Computed values

[rev-vdW-DF2] the reaction Me-amd* + NH3* → HMe-amd* + NH2* on Ru(10-11), HMe-amd: N,N'-dimethylacetamidine, Me-amd: N,N'-dimethylacetamidinate (remark: this method missed its lab check; the barrier may be too low, as DFT didn't follow the whole path): activation barrier from the separately adsorbed reactants = 0.94 eV
[rev-vdW-DF2] reaction MoCl5* + H* → MoCl4* + HCl* on Mo(110) precovered with 10.7 H per nm², 1.12 nm² of surface per periodic cell (remark: this method missed its lab check on clean surfaces' barriers; the layer rearranges into a higher form than its reference, and a lower one may exist; an adsorbed state may be short-lived; it may split as it lands; a ligand has nearly left the adsorbed molecule; only an estimate, as no saddle converged): activation barrier from the separately adsorbed reactants = 1.76 eV